Formula  Space group  Theory  Computed bandgap energy [eV]
SrGaUO5  C2/c  hybrid DFT (HSE06)  3.93